DFT results

- Pd2PtGe2 in Cmc21, (010) face, film 13.6 angstroms in thickness: r²SCAN electronic DOS in a window of about ±0.2 eV centered on the Fermi energy 0.245 states/eV per atom
- Ba3LaAu4 in P4/mmm, silver incorporated on the gold sublattice (8-fold site), 1 out of 16: HSE06 electronic DOS in a window of about ±0.4 eV centered on the Fermi energy 0.666 states/eV per atom
- Nb4Sn3 in I4/mmm, (101) surface, 10.6 Å film: HSE06 calculated bandgap 0.00 eV
- Zr2TiGeO8 in C222: GW (G0W0 from r2SCAN) calculated widest band gap in the vicinity of the Fermi level 4.870 eV, calculated highest occupied to lowest unoccupied eigenvalue gap 4.870 eV